DFT results

Within PET-OMat-S (machine-learned potential), In₂SSe₂ in Imm2 is found to have a modulus of rigidity (Hill average) of 12.26 GPa, a Young's modulus E in the Hill approximation of 30.21 GPa, a ν (Hill average) of 0.232, a polycrystalline longitudinal sound velocity of 2.760 km s⁻¹, an isotropic aggregate VS of 1.630 km s⁻¹ and a Debye temperature (elastic) of 172.6 K.